DFT results

Task: estimate the r2SCAN+rVV10 with HSE06 band edges result for ZrGeO4(001) (I41/a) with a Nb(110) (Im-3m) overlayer (remark: this method failed a lab check: a barrier's change between two metals on one substrate).
Answer: Schottky barrier to the conduction band 1.27 eV and Schottky barrier to the valence band 4.56 eV

Q: What does r2SCAN+rVV10 with HSE06 band edges give for FeGa3(111) (P42/mnm) with an Au(111) (Fm-3m) overlayer (remark: this method failed a lab check: a barrier's change between two metals on one substrate)?
A: The Schottky barrier to the conduction band is 0.557 eV and the Schottky barrier to the valence band is 0.363 eV.

Task: estimate the r2SCAN with HSE06 band edges result for Mg in contact with GaP(100) (remark: this method failed a lab check: a barrier's change between two contacts on one III–V crystal; this method failed a lab check: a barrier's change between two nitrides or other such compounds on Si or Ge).
Answer: Schottky barrier to the conduction band 0.841 eV and Schottky barrier to the valence band 1.39 eV
When Mg on GaP is measured, the Schottky barrier for electrons is 1.04 eV (300 K, n-type; average where reported values spread).

Task: estimate the r2SCAN+rVV10 with HSE06 band edges result for Fm-3m Ir(111) on P-3m1 BaMg2Sb2(10-11), fit 2 (remark: this method failed a lab check: a barrier's change between two metals on one substrate).
Answer: Schottky barrier to the conduction band 0.354 eV and Schottky barrier to the valence band 0.812 eV

Task: estimate the r2SCAN+rVV10 with HSE06 band edges result for Ba2HfS4(001) (I4/mmm) with a Sc3InN(100) (Pm-3m) overlayer (remark: this method failed a lab check: a barrier's change between two metals on one substrate).
Answer: Schottky barrier to the conduction band -1.18 eV and Schottky barrier to the valence band 2.81 eV

Task: estimate the r2SCAN+rVV10 with HSE06 band edges result for Pm-3m NbIr3(111) on Cmc21 Si2N2O(100) (remark: this method failed a lab check: a barrier's change between two metals on one substrate).
Answer: Schottky barrier to the conduction band 4.39 eV and Schottky barrier to the valence band 2.26 eV

Q: What does r2SCAN+rVV10 with HSE06 band edges give for an Al(111) contact to ZrSe3 monolayer (remark: the sheet didn't stay whole; this method failed a lab check: a barrier's change between two contacts, against spectra)?
A: The Schottky barrier to the conduction band is 0.220 eV and the Schottky barrier to the valence band is 1.00 eV.

Q: What does r2SCAN+rVV10 with HSE06 band edges give for LiO(10-10) (P63/mmc) with an Ag(110) (Fm-3m) overlayer (remark: this method failed a lab check: a barrier's change between two metals on one substrate)?
A: The Schottky barrier to the conduction band is 2.83 eV and the Schottky barrier to the valence band is 1.54 eV.

Q: What does r2SCAN+rVV10 with HSE06 band edges give for Fm-3m Cu(111) on P4/nmm NaMgAs(001) (remark: this method failed a lab check: a barrier's change between two metals on one substrate)?
A: The Schottky barrier to the conduction band is 0.647 eV and the Schottky barrier to the valence band is 1.11 eV.

Q: What does r2SCAN+rVV10 with HSE06 band edges give for AcBr3(10-10) (P63/m) with a FePt(101) (P4/mmm) overlayer (remark: this method failed a lab check: a barrier's change between two metals on one substrate)?
A: The Schottky barrier to the conduction band is 1.91 eV and the Schottky barrier to the valence band is 3.02 eV.

Q: What does r2SCAN+rVV10 with HSE06 band edges give for AlSb(110) (F-43m) with a Hf3Si2(110) (P4/mbm) overlayer (remark: this method failed a lab check: a barrier's change between two metals on one substrate)?
A: The Schottky barrier to the conduction band is 0.852 eV and the Schottky barrier to the valence band is 0.702 eV.

Task: estimate the r2SCAN+rVV10 with HSE06 band edges result for K2PtCl6(111) (Fm-3m) with a NbP(101) (I41md) overlayer (remark: this method failed a lab check: a barrier's change between two metals on one substrate).
Answer: Schottky barrier to the conduction band 0.748 eV and Schottky barrier to the valence band 2.18 eV